First-principles data

Compound  Symmetry  Theory  r2SCAN wavenumber of the lowest Γ-point optical phonon (negative when imaginary) [cm^-1]  Largest vibrational wavenumber at the Brillouin-zone centre (r2SCAN, LO shift omitted) [cm^-1]  r2SCAN minimum phonon frequency ω_min over cell-doubling modes (< 0 if imaginary) [cm^-1]  r2SCAN most negative phonon frequency (0 if no imaginary modes) [cm^-1]  Upper limit of the r2SCAN phonon spectrum [cm^-1]
CaSO3  Pnma, no. 62  r²SCAN, harmonic  -16  1007  41  -16  1019